First-principles data

r²SCAN+rVV10 predicts that iron thiophosphate in C2/m, No. 12 has a conduction-band effective mass of 14.00 m_0.
DFT-r2SCAN predicts that Cs2RbPO4 in Imm2, No. 44 has a conduction-band effective mass of 0.55 m_0.
DFT-r2SCAN gives RbPuS4 in P4/nbm, No. 125 a conduction-band effective mass of 4.20 m_0.
DFT-r2SCAN gives Li5V2N5 in C2/m a conduction-band effective mass of 1.40 m_0.
DFT-r2SCAN predicts that In2O(PO4) in P-1 has a conduction-band effective mass of 0.67 m_0.
DFT-r2SCAN predicts that Tl2PdF6 in P-3m1 has a conduction-band effective mass of 5.20 m_0.
HSE06+SOC gives CdIn4Sb4Se in R3m a conduction-band effective mass of 0.03 m_0.
r²SCAN+U+rVV10 predicts that TlMnSbCl6 in P312, No. 149 has a conduction-band effective mass of 1.20 m_0.
DFT-r2SCAN gives LiSbSeS in Cc, No. 9 a conduction-band effective mass of 0.10 m_0.
As measured, BaTiO3 (phase not stated) has an electron mass of 10 m_e (smallest effective mass, slightly oxygen-deficient). DFT-r2SCAN gives BaTiO3 in P63/mmc a conduction-band effective mass of 0.81 m_0.
DFT-r2SCAN predicts that Cs2CO3 in P21/c has a conduction-band effective mass of 0.58 m_0.
DFT-r2SCAN predicts that RbNpV2O8 in C2/m, No. 12 has a conduction-band effective mass of 1.90 m_0.
r²SCAN+U predicts that K2CaVF6 in Fm-3m has a conduction-band effective mass of 0.56 m_0.
r²SCAN+rVV10 gives Tl3Ca2UTe6 in C2/m, No. 12 a conduction-band effective mass of 3.70 m_0.
DFT-r2SCAN predicts that Ba4Y3F17 in P1, No. 1 has a conduction-band effective mass of 1.70 m_0.
DFT-r2SCAN gives Be2SnSiP4 in I-4, No. 82 a conduction-band effective mass of 0.38 m_0.
DFT-r2SCAN predicts that Na2PbMgO4 in P2/m, No. 10 has a conduction-band effective mass of 0.35 m_0.
r²SCAN+U+rVV10 predicts that titanous chloride in C2/m, No. 12 has a conduction-band effective mass of 13.00 m_0.
r²SCAN+rVV10 predicts that Rb2Mg2SeS2 in C2/m has a conduction-band effective mass of 0.33 m_0.
DFT-r2SCAN predicts that CeY3S6 in P21/m, No. 11 has a conduction-band effective mass of 0.84 m_0.
r²SCAN+rVV10 predicts that C8H6F3NO in P-1, No. 2 has a conduction-band effective mass of 2.40 m_0.
DFT-r2SCAN predicts that Y3NbO7 in P-1 has a conduction-band effective mass of 2.10 m_0.
r²SCAN+rVV10 gives HgHfSe2 in R-3m, No. 166 a conduction-band effective mass of 0.34 m_0.
DFT-r2SCAN gives Tl2Sn(PO4)2 in P-3 a conduction-band effective mass of 1.10 m_0.